{"compound": "CaF2", "space_group": "Fm-3m", "system": "La on Ca's site next to a vacancy of F, in its lowest form at each charge", "method": "r²SCAN", "remark": "not checked against measurements", "lowest eigenvalue of the elastic dipole tensor in charge state 0 (positive for lattice expansion) [eV]": 7.4, "middle principal value of the elastic dipole tensor Pij at q = 0 (positive = expands the crystal) [eV]": 7.4, "elastic dipole tensor, max. principal value (q = 0, > 0 for expansion) [eV]": 7.7}
{"compound": "bromellite (beryllia)", "system": "V_Be-B_Be associate, ground-state structure at each charge state q", "method": "HSE06", "remark": "not checked against measurements", "minimum principal component of the elastic dipole tensor, charge state -1, Fermi level at the valence band maximum (positive for expansion) [eV]": -2.7, "intermediate principal double-force moment of the defect (elastic dipole, positive = expansive), charge -1, Fermi level at the top of the valence band [eV]": 3.3, "highest principal component of the elastic dipole tensor, P_max (charge state -1, Fermi level at the valence band maximum, positive for expansion of the host) [eV]": 3.5}
{"compound": "4H-SiC", "space_group": "P63mc", "system": "S on C's site next to Ti on Si's site, in its lowest form at each charge", "method": "HSE06", "remark": "not checked against measurements", "minimum principal component of the elastic dipole tensor, charge state +1, Fermi level at the valence band maximum (positive for expansion) [eV]": 7.9, "intermediate principal double-force moment of the defect (elastic dipole, positive = expansive), charge +1, Fermi level at the top of the valence band [eV]": 26.9, "highest principal component of the elastic dipole tensor, P_max (charge state +1, Fermi level at the valence band maximum, positive for expansion of the host) [eV]": 28.8}
{"compound": "monoclinic HfO2", "space_group": "P21/c", "system": "C on O's site next to Ca on Hf's site, in its lowest form at each charge", "method": "HSE06", "remark": "the supercell may bias an open shell's anisotropy; not checked against measurements", "lowest eigenvalue of the elastic dipole tensor in charge state 0 (positive for lattice expansion) [eV]": 7.3, "middle principal value of the elastic dipole tensor Pij at q = 0 (positive = expands the crystal) [eV]": 10.7, "elastic dipole tensor, max. principal value (q = 0, > 0 for expansion) [eV]": 20.7}
{"compound": "rutile germanium oxide", "system": "Rh_Ge, ground-state structure at each charge state q", "method": "DD-r2SCAN", "remark": "the supercell may bias an open shell's anisotropy; not checked against measurements", "minimum principal component of the elastic dipole tensor, charge state +1, Fermi level at the valence band maximum (positive for expansion) [eV]": 3.8, "intermediate principal double-force moment of the defect (elastic dipole, positive = expansive), charge +1, Fermi level at the top of the valence band [eV]": 6.0, "highest principal component of the elastic dipole tensor, P_max (charge state +1, Fermi level at the valence band maximum, positive for expansion of the host) [eV]": 10.1}
{"compound": "wurtzite AlN", "space_group": "P63mc", "system": "Si on Al's site next to Zn on Al's site, in its lowest form at each charge", "method": "r²SCAN", "remark": "not checked against measurements", "lowest eigenvalue of the elastic dipole tensor in charge state 0 (positive for lattice expansion) [eV]": -1.0, "middle principal value of the elastic dipole tensor Pij at q = 0 (positive = expands the crystal) [eV]": 0.3, "elastic dipole tensor, max. principal value (q = 0, > 0 for expansion) [eV]": 0.7}
{"compound": "zinc(II) oxide", "system": "Pb_Zn, ground-state structure at each charge state q", "method": "HSE06", "remark": "not checked against measurements", "minimum principal component of the elastic dipole tensor, charge state +2, Fermi level at the valence band maximum (positive for expansion) [eV]": 11.0, "intermediate principal double-force moment of the defect (elastic dipole, positive = expansive), charge +2, Fermi level at the top of the valence band [eV]": 15.3, "highest principal component of the elastic dipole tensor, P_max (charge state +2, Fermi level at the valence band maximum, positive for expansion of the host) [eV]": 15.3}
{"compound": "cubic scandium(III) oxide", "system": "H_i, in the lowest-lying minimum on its diffusion path", "method": "PBEsol", "remark": "a rival form or path lies close; not checked against measurements", "minimum principal component of the elastic dipole tensor, charge state -1, Fermi level at the valence band maximum (positive for expansion) [eV]": 2.1, "intermediate principal double-force moment of the defect (elastic dipole, positive = expansive), charge -1, Fermi level at the top of the valence band [eV]": 4.5, "highest principal component of the elastic dipole tensor, P_max (charge state -1, Fermi level at the valence band maximum, positive for expansion of the host) [eV]": 4.5}
{"compound": "wurtzite GaN", "space_group": "P63mc", "system": "Li on Ga's site next to S on N's site, in its lowest form at each charge", "method": "DD-r2SCAN", "remark": "not checked against measurements", "minimum principal component of the elastic dipole tensor, charge state +1, Fermi level at the valence band maximum (positive for expansion) [eV]": 10.3, "intermediate principal double-force moment of the defect (elastic dipole, positive = expansive), charge +1, Fermi level at the top of the valence band [eV]": 18.9, "highest principal component of the elastic dipole tensor, P_max (charge state +1, Fermi level at the valence band maximum, positive for expansion of the host) [eV]": 20.4}
{"compound": "baddeleyite (zirconium oxide)", "system": "Y_Zr-Nb_Zr associate, ground-state structure at each charge state q", "method": "DD-r2SCAN", "remark": "the supercell may bias an open shell's anisotropy; not checked against measurements", "minimum principal component of the elastic dipole tensor, charge state +1, Fermi level at the valence band maximum (positive for expansion) [eV]": 1.1, "intermediate principal double-force moment of the defect (elastic dipole, positive = expansive), charge +1, Fermi level at the top of the valence band [eV]": 3.4, "highest principal component of the elastic dipole tensor, P_max (charge state +1, Fermi level at the valence band maximum, positive for expansion of the host) [eV]": 5.0}
{"compound": "alpha-quartz SiO2", "space_group": "P3221", "system": "Ge on Si's site next to N on O's site, in its lowest form at each charge", "method": "DD-r2SCAN", "remark": "the supercell may bias an open shell's anisotropy; not checked against measurements", "minimum principal component of the elastic dipole tensor, charge state +1, Fermi level at the valence band maximum (positive for expansion) [eV]": -1.0, "intermediate principal double-force moment of the defect (elastic dipole, positive = expansive), charge +1, Fermi level at the top of the valence band [eV]": 1.7, "highest principal component of the elastic dipole tensor, P_max (charge state +1, Fermi level at the valence band maximum, positive for expansion of the host) [eV]": 2.5}
{"compound": "theta-Al2O3", "space_group": "C2/m", "system": "interstitial Au, in the lowest form on its migration path", "method": "PBEsol", "remark": "a rival form or path lies close; not checked against measurements", "minimum principal component of the elastic dipole tensor, charge state +1, Fermi level at the valence band maximum (positive for expansion) [eV]": 17.1, "intermediate principal double-force moment of the defect (elastic dipole, positive = expansive), charge +1, Fermi level at the top of the valence band [eV]": 23.2, "highest principal component of the elastic dipole tensor, P_max (charge state +1, Fermi level at the valence band maximum, positive for expansion of the host) [eV]": 29.9}
{"compound": "zinc-blende boron nitride", "system": "Cr_i, in the lowest-lying minimum on its diffusion path", "method": "PBEsol", "remark": "not checked against measurements", "minimum principal component of the elastic dipole tensor, charge state +2, Fermi level at the valence band maximum (positive for expansion) [eV]": 22.4, "intermediate principal double-force moment of the defect (elastic dipole, positive = expansive), charge +2, Fermi level at the top of the valence band [eV]": 34.7, "highest principal component of the elastic dipole tensor, P_max (charge state +2, Fermi level at the valence band maximum, positive for expansion of the host) [eV]": 63.9}
{"compound": "magnesia", "system": "V_O-C_O associate, in the lowest-lying minimum on its diffusion path", "method": "HSE06", "remark": "a rival form or path lies close; not checked against measurements", "minimum principal component of the elastic dipole tensor, charge state -2, Fermi level at the valence band maximum (positive for expansion) [eV]": 17.1, "intermediate principal double-force moment of the defect (elastic dipole, positive = expansive), charge -2, Fermi level at the top of the valence band [eV]": 18.7, "highest principal component of the elastic dipole tensor, P_max (charge state -2, Fermi level at the valence band maximum, positive for expansion of the host) [eV]": 19.0}
{"compound": "diamond cubic Si", "space_group": "Fd-3m", "system": "S on Si's site next to Te on Si's site, in its lowest form at each charge", "method": "r²SCAN", "minimum principal component of the elastic dipole tensor, charge state +1, Fermi level at the valence band maximum (positive for expansion) [eV]": 4.4, "intermediate principal double-force moment of the defect (elastic dipole, positive = expansive), charge +1, Fermi level at the top of the valence band [eV]": 4.4, "highest principal component of the elastic dipole tensor, P_max (charge state +1, Fermi level at the valence band maximum, positive for expansion of the host) [eV]": 13.7}
{"compound": "gallium(III) phosphide", "system": "Sb_i, in the lowest-lying minimum on its diffusion path", "method": "r²SCAN", "remark": "a rival form or path lies close; not checked against measurements", "minimum principal component of the elastic dipole tensor, charge state -1, Fermi level at the valence band maximum (positive for expansion) [eV]": 16.0, "intermediate principal double-force moment of the defect (elastic dipole, positive = expansive), charge -1, Fermi level at the top of the valence band [eV]": 18.8, "highest principal component of the elastic dipole tensor, P_max (charge state -1, Fermi level at the valence band maximum, positive for expansion of the host) [eV]": 27.1}